Simulation summary

crystal, space group, theory, result
ordered Cs0.5K0.5LiSnS2, Cm, PET-OMAD-S (machine-learned potential), B0 18 GPa
As2CdCu2Sr, P-3m1, PBEsol, volume per atom 19.0 Å³/atom